{"compound": "Cu(100) with a c(2×2) Cl overlayer at half-monolayer coverage in fourfold hollows", "system": "reaction Cl* + MoO2Cl2 → MoO2Cl3* (bound by one of its O in the place of that Cl), lateral cell area: 1.01 nm²", "method": "r2SCAN+rVV10", "remark": "the product is barely a minimum", "length of the new Mo-Cl bond in the product [Å]": 2.33, "length of the new O-Cu bond in the product [Å]": 2.10}
{"compound": "chlorinated monoclinic HfO2(-111) surface with 2.3 terminal and 6.9 bridging Cl atoms per nm²", "system": "reaction Cl* + MoO2Cl2 → MoO2Cl3* (bound by one of its O in the place of that Cl), lateral cell area: 1.31 nm²", "method": "r2SCAN+rVV10", "remark": "includes the strain of a crowded layer", "length of the new Mo-Cl bond in the product [Å]": 2.30, "length of the new O-Hf bond in the product [Å]": 2.07}